Computed values

Q: What does r²SCAN+rVV10 give for Fr₂NpO₃ (space group Cmc2₁)?
A: The calculated min. direct gap is 0.92 eV and the calculated Eg^SOC is 0.78 eV.